[LDA+U] NiSb7Te6 (Cm), well-separated dopants (remark: doubtful: it includes the strain energy of another functional's geometry): pair binding energy (negative = bound) = -0.558 eV
[PET-MAD-S 1.6 (machine-learned potential)] Ir6Te15Se (P-1), far pair: pair binding energy (negative = bound) = 0.004 eV
[DFT (PBEsol)] Au8CdCu5Zn2 (P-1), intermediate pair configuration (remark: doubtful): pair binding energy (negative = bound) = -0.155 eV
[HSE12s] As7Cu6PbPt2Sr4 (C2), closely spaced impurity pair (remark: doubtful: it includes the strain energy of another functional's geometry): pair binding energy (negative = bound) = 0.024 eV
[hybrid DFT (HSE06)] InSn5O3F3Br3 (P1), far pair (remark: doubtful: it includes the strain energy of another functional's geometry): pair binding energy (negative = bound) = -0.761 eV
[GFN1-xTB (tight binding)] As2In6P5Zn (C2), well-separated dopants: pair binding energy (negative = bound) = 0.361 eV
[r2SCAN+rVV10] B4Co9P2Pd (P1), closely spaced impurity pair (remark: doubtful: it includes the strain energy of another functional's geometry): pair binding energy (negative = bound) = -0.610 eV
[DFT (PBEsol)] Cu4Se7Si2TeZn2 (Cc), intermediate pair configuration: pair binding energy (negative = bound) = -0.046 eV
[hybrid DFT (HSE06)] Y4Nb2Ir8GaSi5 (Cmm2), far pair (remark: doubtful: it includes the strain energy of another functional's geometry): pair binding energy (negative = bound) = 0.067 eV
[DFT (r2SCAN)] NaMg7C12 (P-1), far pair: pair binding energy (negative = bound) = -0.198 eV
[DFT (r2SCAN)] Cu4S5Se2Sn2TeZn2 (P1), well-separated dopants: pair binding energy (negative = bound) = -0.124 eV
[DFT (PBEsol)] In2K4O7PSc2 (Cm), closely spaced impurity pair: pair binding energy (negative = bound) = -2.185 eV
[hybrid DFT (HSE06)] Ga5GeIn2P2Sb6 (P1), well-separated dopants (remark: doubtful: it includes the strain energy of another functional's geometry): pair binding energy (negative = bound) = -0.169 eV
[SevenNet-l3i5 (machine-learned potential)] Al25P27Te2 (R3m), well-separated dopants: pair binding energy (negative = bound) = 0.073 eV
[EAM (force field)] Ag2Al9FeTi4 (Cmmm), intermediate pair configuration: pair binding energy (negative = bound) = 0.047 eV
[HISS] NiSi5Zr6 (P-1), well-separated dopants (remark: doubtful: it includes the strain energy of another functional's geometry): pair binding energy (negative = bound) = 0.218 eV
[r2SCAN+SOC] LaY5Ta2O14 (C2/m), far pair (remark: doubtful: it includes the strain energy of another functional's geometry): pair binding energy (negative = bound) = -0.031 eV
[PET-OMat-S (machine-learned potential)] Bi10O12Se9Sn2 (Amm2), intermediate pair configuration (remark: doubtful: the cells may differ in a second way, such as a distortion that only some of them made, so their differences needn't come from the stated change): pair binding energy (negative = bound) = 0.460 eV
[DFT (r2SCAN)] Bi6As2SbS11 (Cm), middle pair (remark: doubtful: it includes the strain energy of another functional's geometry): pair binding energy (negative = bound) = -1.198 eV
[DFT (r2SCAN)] Cl2Sb5Se18Y25 (P1), well-separated dopants (remark: doubtful: the reference from which the result counts may be unsound): pair binding energy (negative = bound) = -0.247 eV
[hybrid DFT (HSE06)] FHf9N5Zr3 (Cm), intermediate pair configuration (remark: doubtful: it includes the strain energy of another functional's geometry): pair binding energy (negative = bound) = -0.025 eV
[DFT (r2SCAN)] Al4C5ClTa2Ti8 (Pm), closely spaced impurity pair (remark: doubtful): pair binding energy (negative = bound) = 0.135 eV
[PET-OMAD-S (machine-learned potential)] Cd9Se3Te5S (P3), far pair: pair binding energy (negative = bound) = -0.036 eV
[hybrid DFT (HSE06)] HfTi7Zn4N4 (P-3m1), middle pair (remark: doubtful: it includes the strain energy of another functional's geometry): pair binding energy (negative = bound) = -0.023 eV